crystal  symmetry  system  method  remark  result
Ag4Cu (10-11)  R-3m  9.8 Å thick film  DFT (r2SCAN)  -  surface formation energy 0.99 J/m2
Pb2Cd6Se5Te3  P1  neutral selenium-on-lead antisite defect (next to 4 Se and 1 Te), cell size N_atoms = 32  DFT (r2SCAN)  -  average nearest-neighbor outward relaxation at the defect site -0.018 Å; maximum atomic displacement in the host lattice 0.748 Å
Nb2O5  C2/m  chromium substituting for niobium, 1/8 substitution  hybrid DFT (HSE06)  -  cell length a 8.393 Å; unit-cell parameter b 6.542 Å; unit-cell parameter c 5.658 Å; mean distance between the dopant and its 5 nearest neighbours 1.780 Å; relative change in mean atomic volume -3.209 %
Cd6Se5Te  Pmm2  neutral tellurium interstitial, cell size N_atoms = 24  evGW@r2SCAN  -  theoretical widest DOS gap near the Fermi level E_F 0.989 eV; theoretical occupied-unoccupied gap 0.989 eV
BiNbO4 (110)  Cmc21  11.3 Å thick film  DFT-PBEsol  -  electron affinity (EA) 3.71 eV
Ba2AuIn4Ge3  P-4m2  -  vdW-DF3-opt2  -  density of states N(E) averaged over approximately E_F ± 0.4 eV 0.407 states/eV per atom
Au2Ag7Ga2  C2/m  (010) surface, 12.0 Å film  DFT-PBEsol  -  surface formation energy 1.24 J/m2
Fe2CoNi3  Cmmm  neutral Co-on-Ni antisite (next to 2 Co, 6 Fe and 4 Ni), 36-atom cell  DFT-PBEsol  -  density of states N(E) averaged over approximately E_F ± 0.4 eV 0.844 states/eV per atom; spin polarisation of the electronic states near the Fermi level -46.44 %; total magnetic moment per cell 54.16 μB; highest spin moment of any atom 2.699 μB
HfTaGe  Pnma  -  DFT (r2SCAN)  -  cell volume per atom 18.1 Å³ per atom
Nb5Te4  I4/m  manganese substituting for niobium (7-fold site), 1/15 substitution  vdW-DF2  -  density of states N(E) averaged over approximately E_F ± 0.4 eV 0.564 states/eV per atom; spin polarisation of the electronic states near the Fermi level -0.92 %; total magnetic moment per cell 3.518 μB; highest spin moment of any atom 3.626 μB
Mg3PdIn  C2/m  -  DFT (r2SCAN)  -  cell length a 10.19 Å; unit-cell parameter b 4.550 Å; unit-cell parameter c 8.852 Å; D_calc 4.766 g cm⁻³; average distance from each atom to its closest neighbor 2.711 Å; β (conventional cell) 92.63 °
CsCl2  I4/mmm  neutral chlorine vacancy (6-fold site), cell size N_atoms = 30  GW (G₀W₀@r2SCAN)  -  theoretical widest DOS gap near the Fermi level E_F 3.368 eV; theoretical occupied-unoccupied gap 3.368 eV
ZrFeRhGa (110)  F-43m  8.6 Å thick film  DFT (LDA)  -  density of states N(E) averaged over approximately E_F ± 0.2 eV 0.835 states/eV per atom; spin polarisation of the electronic states near the Fermi level -57.45 %; highest spin moment of any atom 2.005 μB
Co5PtAl6  Cmmm  neutral Al-on-Co antisite (site 3 of 3), 36-atom cell, from the pure elements  PET-OMat-S (machine-learned potential)  -  formation energy 1.45 eV
Cu  Fm-3m  V substituting for Cu, 3.7% V  TM  doubtful: the cell isn't fully relaxed  density of states N(E) averaged over approximately E_F ± 0.4 eV 0.403 states/eV per atom; spin polarisation of the electronic states near the Fermi level 16.32 %; total magnetic moment per cell 2.336 μB; highest spin moment of any atom 1.755 μB
K2IrBr6 (001)  C2/m  11.9 Å thick film  hybrid DFT (HSE06)  -  magnetic moment per atom 0.11 μB per atom